Q: What does r2SCAN+rVV10 give for (Zn, Ti)-codoped w-GaN with Zn on 8.33% and Ti on 8.33% of cation sites ((0001) film at -2% biaxial strain, one quasi-random Ga40Zn4Ti4N48 cell)?
A: The mean Bader net atomic charge on gallium is 1.67 e, the mean Bader net atomic charge on zinc is 1.12 e, the mean Bader net atomic charge on titanium is 2.03 e and the mean Bader net atomic charge on nitrogen is -1.66 e.

Q: What does HSE06 on r2SCAN geometries give for an O atom (bonded to 2 In, 1 Ga and 1 Zn at 1.87 to 2.43 Å) in amorphous indium gallium zinc oxide with an atomic ratio of In:Ga:Zn = 2:1:1 (defect-free, quenched sample 3) (remark: such values missed their lab check; a learned potential made the glass)?
A: The ¹⁷O quadrupole coupling C_Q (eQV_zz/h) is -2.86 MHz.

Q: What does r2SCAN give for the metal atom (of those within 4 Å) whose 1s level changes most at interstitial H (charge +1) in amorphous In-Ga-Zn oxide (In:Ga:Zn = 2:2:1) (remark: such values missed their lab check; a learned potential made the glass; some sites include a lasting rearrangement of the glass)?
A: The average magnitude of C_Q(⁶⁷Zn) over 10 such Zn sites is 23.1 MHz, the 10-site minimum of the magnitude of C_Q = eQV_zz/h for Zn-67 where the atom in question is Zn is 12.6 MHz, the maximum absolute nuclear quadrupole coupling constant C_Q of zinc-67 among 10 sites where that atom is zinc is 34.4 MHz, the site-to-site variation in the absolute ⁶⁷Zn quadrupole coupling constant C_Q (1σ, 10 zinc sites) is 6.1 MHz, the site-averaged magnitude of the ⁷¹Ga NMR quadrupolar coupling C_Q (11 such Ga sites) is 21.5 MHz and the absolute ⁷¹Ga C_Q (lowest of 11 sites where that metal is Ga) is 12.6 MHz.

Q: What does r2SCAN on HSE06 geometries give for a pair made of a C substitutional on Si and a missing N atom (CSi–VN) in β-silicon nitride (charge 0, spin 1/2, on the N site with 3 Si at a mean 1.73 Å, about Cs symmetry, nucleus: N with 1 C at 1.46 Å and 2 Si at 1.76 to 1.78 Å, 1.46 Å from the atom with the most spin, mean of 2 alike)?
A: The net unpaired spin inside the atomic Voronoi polyhedron is 0.049 electrons.

Q: What does optB88-vdW//r2SCAN+rVV10 give for the reaction HfCl4 → HfCl3* + Cl* at a full inhibitor layer of benzaldehyde (bound by benzaldehyde → C7H5O* + ½ H2; 2.5 per nm²), less one molecule per cell, on clean Ru(0001) (1.57 nm² cell) (remark: not checked against measurements; other bonds change too; the inhibitors move aside, over an unknown barrier)?
A: The energy of the adsorbed products relative to the separated reactants is -1.78 eV.

Q: What does LAK on r2SCAN geometries give for an O atom (bonded to 3 In and 1 Zn; 2.49 Å from the defect) at an O vacancy holding one H (charge -1; as H on metal; the missing O was bonded to 4 In; nearest metals In at 1.9 Å, In at 2.1 Å, In at 2.3 Å, In at 2.6 Å and Zn at 3.1 Å) in amorphous oxide of In and Zn in the atomic ratio 1:1 (remark: such values missed their lab check; a learned potential made the glass; it may ionize in a larger cell; metals trap two of the electrons, and in HSE06 such forms are almost never as stable as charge +1)?
A: The ¹⁷O quadrupole coupling C_Q (eQV_zz/h) is 2.43 MHz.

Q: What does r2SCAN give for an H atom (neighbours Ga at 1.61 Å (which has 3 O), Zn at 1.84 Å (4 O), Zn at 2.18 Å (4 O); nearest O at 2.39 and 2.49 Å) at an O vacancy holding one H (charge -1; as H on metal; the missing O was bonded to 1 Ga and 2 Zn; nearest metals Zn at 1.6 Å, Zn at 1.9 Å, Ga at 2.0 Å, Zn at 2.9 Å and Ga at 3.3 Å) in amorphous indium gallium zinc oxide with an atomic ratio of In:Ga:Zn = 1:1:2 (remark: such values missed their lab check, which had only other elements; a learned potential made the glass; it may ionize in a larger cell; metals trap two of the electrons, and in HSE06 such forms are almost never as stable as charge +1)?
A: The ²H quadrupolar coupling constant (C_Q) is 0.065 MHz and the EFG asymmetry parameter η is 0.40.

Task: estimate the DLPNO-CCSD(T)/CBS//B3LYP-D4 plus ωB97M-V/SMD solvation result for the reaction of HF with SiH<sub>2</sub>(OH)–SnH<sub>3</sub> (model compound for SiGeSn) that cleaves the Si–Sn linkage in aqueous solution (3 further explicit waters, etchant at 1 mol/L, associative path) (remark: this method missed its lab check).
Answer: free energy of the pre-reaction complex with respect to the isolated reactants at 25 °C 25.1 kJ mol⁻¹, ΔG of the first intermediate (adduct) vs. separated reactants at 25 °C 71.0 kJ mol⁻¹, G<sub>rel</sub> of intermediate 2 (adduct, 25 °C, reference: reactants at infinite separation) 13.0 kJ mol⁻¹, free energy of the third transition state (Si-Sn bond breaking with hydrogen transfer) with respect to the isolated reactants at 25 °C 47.0 kJ mol⁻¹, Gibbs free energy of intermediate 3 (bond cleaved, new group on the central atom) relative to the separated reactants at 25 °C 24.6 kJ mol⁻¹ and ΔG(TS4) vs. separated reactants (H transfer, 25 °C) 31.4 kJ mol⁻¹